Computed values

Crystal  Symmetry  Case  Functional  Electronic DOS in a window of about ±0.4 eV centered on the Fermi energy [states/eV per atom]
Zr2GaN  R3m  neutral N vacancy, 28-atom cell  DFT-r2SCAN  0.509
tetragonal Mg2TaPd9  P4/mmm  Cd incorporated on the Mg sublattice (CdMg), 1-in-8 replacement  DFT-HSE06  0.423
cubic BaW4O12  Im-3m  Ti incorporated on the W sublattice (TiW), 1-in-8 replacement  optB88-vdW  0.123
TaS2  R-3m  Rh substituting for Ta, 1 in 8  DFT-PBEsol  0.439